Crystal; Space group; System; Functional; Formation energy [eV atom⁻¹]
FeS; P4/nmm; 2D slab, 1 layer thick; PBE+D3(BJ); -0.50